{"formula": "SrLa3In2", "sg": "Pmm2, no. 25", "xc": "DFT (r2SCAN)", "lanthanum 5d occupation number per atom": 2.2, "occupied La 5d band centre relative to EF [eV]": -1.19, "lanthanum 4f occupation number per atom": 0.1, "occupied La 4f band centre relative to EF [eV]": -0.72, "indium 5s occupation number per atom": 1.3, "occupied In 5s band centre relative to EF [eV]": -5.09}